With GGA-PBEsol, we obtain for Zn3Cd2S2Te3 [Cm] a transverse sound velocity vt of the polycrystalline aggregate of 1.986 km s⁻¹ and an elastic-constant Debye temperature TD of 222.6 K.

Calculations on BaSrZn4O6 [C2/m] with MACE-MPA-0+D3(BJ) (machine-learned potential) yield a transverse sound velocity vt of the polycrystalline aggregate of 3.060 km s⁻¹ and an elastic-constant Debye temperature TD of 431.4 K.

With GGA-PBEsol, we obtain for monoclinic SnPb3Se3S [Cm] a transverse sound velocity vt of the polycrystalline aggregate of 1.968 km s⁻¹ and an elastic-constant Debye temperature TD of 216.9 K.

Calculations on tetragonal HfRbCsBr6 [I-4] with GGA-PBEsol yield a transverse sound velocity vt of the polycrystalline aggregate of 1.153 km s⁻¹ and an elastic-constant Debye temperature TD of 117.9 K.

With GGA-PBEsol, we obtain for Mg6TeS4Se [Cm] a transverse sound velocity vt of the polycrystalline aggregate of 2.413 km s⁻¹ and an elastic-constant Debye temperature TD of 278.0 K.

Calculations on MgY3O [Pm-3m] with r²SCAN yield a transverse sound velocity vt of the polycrystalline aggregate of 3.405 km s⁻¹ and an elastic-constant Debye temperature TD of 396.3 K.

Calculations on Zn5STe4 [Imm2] with GGA-PBEsol yield a transverse sound velocity vt of the polycrystalline aggregate of 2.149 km s⁻¹ and an elastic-constant Debye temperature TD of 241.2 K.

Calculations on orthorhombic Pd3Zn6Ir2Ru [Cmmm] with GGA-PBEsol yield a transverse sound velocity vt of the polycrystalline aggregate of 2.420 km s⁻¹ and an elastic-constant Debye temperature TD of 339.8 K.

With MACE-MPA-0 (machine-learned potential), we obtain for monoclinic Au3PdPt8 [C2/m] a transverse sound velocity vt of the polycrystalline aggregate of 1.534 km s⁻¹ and an elastic-constant Debye temperature TD of 204.0 K.

Calculations on monoclinic Pt2PdZrSc2 [C2/c] with GGA-PBEsol yield a transverse sound velocity vt of the polycrystalline aggregate of 2.092 km s⁻¹ and an elastic-constant Debye temperature TD of 265.9 K.

With SevenNet-l3i5 (machine-learned potential), we obtain for tetragonal CdMg2BeTe4 [P-42m] a transverse sound velocity vt of the polycrystalline aggregate of 1.855 km s⁻¹ and an elastic-constant Debye temperature TD of 195.1 K.

With MACE-MPA-0 (machine-learned potential), we obtain for monoclinic ZrHf5C2 [C2/m] a transverse sound velocity vt of the polycrystalline aggregate of 1.725 km s⁻¹ and an elastic-constant Debye temperature TD of 220.3 K.